Simulation summary

Q: What does r2SCAN meta-GGA give for Rh substituting for Hf at the I2 intrinsic stacking fault on (0001) in hafnium (P6$_{3}$/mmc, hexagonal)?
A: The nearest-neighbor distance of Rh on the site nearest the fault plane is 2.703 Å, the nearest-neighbor distance of Rh far from the fault is 2.641 Å and the defect relaxation volume away from the fault, in the bulk-like region is -7.9 Å^3.

Q: What does r2SCAN meta-GGA give for an extra Rh atom in borosilicate glass with four B to 15 Si (charge state +2, averaged over the lowest-energy site in each cell) (remark: this method missed its lab check; the glass is a bond-switching model)?
A: The NN distance around Rh is 2.10 Å.